Calculated properties

compound & space group & system & theory & remark & result \\
\hline
orthorhombic ordered In₀.₅Al₀.₅As₀.₅Sb₀.₅ & Pmm2, #25 & neutral As vacancy (V_As), relative to the pure elements, supercell of 32 atoms & DFT-PBE & doubtful & formation enthalpy 2.7 eV \\
WMo2 & P-3m1 & (0001) surface, 13.6 Å film & DFT (r2SCAN) & - & average DOS within approximately ±0.2 eV of the Fermi level 0.786 states/eV per atom \\